At the PBEsol level, Si: the Si(001) surface with 1 As, 1 Si and 2 H added, structure ac1ea8 shows an energy difference ΔE with respect to the starting configuration of -0.07 eV.